HSE gives melt-quenched amorphous Si19.2Al17O63.8 (remark: a learned potential made the glass) a calculated bandgap energy with band tails included of 5.74 eV.